compound, space group, theory, V/N [Å³/atom]
Mg3CaO4, Pmmm, r²SCAN-L, 10.5